Calculated properties

MgZrZn$_{4}$ (P6/mmm) | r²SCAN | absorption cross section per unit volume of a small sphere in water from 400 to 700 nm: 13 μm²/μm³ | absorption cross section per unit volume of a small sphere in water from 700 to 1350 nm: 7.5 μm²/μm³
YZrIn$_{2}$ (P4/mmm) | r²SCAN | absorption cross section per unit volume of a small sphere in water from 400 to 700 nm: 14 μm²/μm³ | absorption cross section per unit volume of a small sphere in water from 700 to 1350 nm: 6.7 μm²/μm³
HoMg (Pm$\bar{3}$m) | r²SCAN | absorption cross section per unit volume of a small sphere in water from 400 to 700 nm: 18 μm²/μm³ | absorption cross section per unit volume of a small sphere in water from 700 to 1350 nm: 6.0 μm²/μm³
FrHgAs (P6$_{3}$/mmc) | r²SCAN+rVV10 | absorption cross section per unit volume of a small sphere in water from 400 to 700 nm: 9.7 μm²/μm³ | absorption cross section per unit volume of a small sphere in water from 700 to 1350 nm: 3.6 μm²/μm³
rutile-type RuO$_{2}$ | r²SCAN | absorption cross section per unit volume of a small sphere in water from 400 to 700 nm: 21 μm²/μm³ | absorption cross section per unit volume of a small sphere in water from 700 to 1350 nm: 8.4 μm²/μm³
TaVGaC (P6$_{3}$mc) | r²SCAN | absorption cross section per unit volume of a small sphere in water from 400 to 700 nm: 11 μm²/μm³ | absorption cross section per unit volume of a small sphere in water from 700 to 1350 nm: 5.8 μm²/μm³
BaIr3Si2 (P6/mmm) | r²SCAN | absorption cross section per unit volume of a small sphere in water from 400 to 700 nm: 23 μm²/μm³ | absorption cross section per unit volume of a small sphere in water from 700 to 1350 nm: 4.3 μm²/μm³
B11 TiAu (P4/nmm) | r²SCAN | absorption cross section per unit volume of a small sphere in water from 400 to 700 nm: 13 μm²/μm³ | absorption cross section per unit volume of a small sphere in water from 700 to 1350 nm: 4.1 μm²/μm³
In$_{8}$Sn$_{2}$Bi (C2/m) | r²SCAN | absorption cross section per unit volume of a small sphere in water from 400 to 700 nm: 5.9 μm²/μm³ | absorption cross section per unit volume of a small sphere in water from 700 to 1350 nm: 1.3 μm²/μm³
V$_{8}$Os (I4/mmm) | r²SCAN | absorption cross section per unit volume of a small sphere in water from 400 to 700 nm: 9.2 μm²/μm³ | absorption cross section per unit volume of a small sphere in water from 700 to 1350 nm: 5.2 μm²/μm³
LaIrCuIn5 (Imm2) | r²SCAN | absorption cross section per unit volume of a small sphere in water from 400 to 700 nm: 14 μm²/μm³ | absorption cross section per unit volume of a small sphere in water from 700 to 1350 nm: 4.2 μm²/μm³
Pd$_{9}$PtIn$_{2}$ (P4/mmm) | r²SCAN | absorption cross section per unit volume of a small sphere in water from 400 to 700 nm: 18 μm²/μm³ | absorption cross section per unit volume of a small sphere in water from 700 to 1350 nm: 3.5 μm²/μm³